crystal & space group & functional & bulk elastic modulus [GPa] & experiment \\
\hline
tin oxide (SnO) & Pnma & rev-vdW-DF2 & 18 & SnO (P4/nmm): bulk modulus 35 GPa \\
Ru-Pt compound Ru$_3$Pt$_5$ & Cmmm & PET-OMat-S (machine-learned potential) & 258 & - \\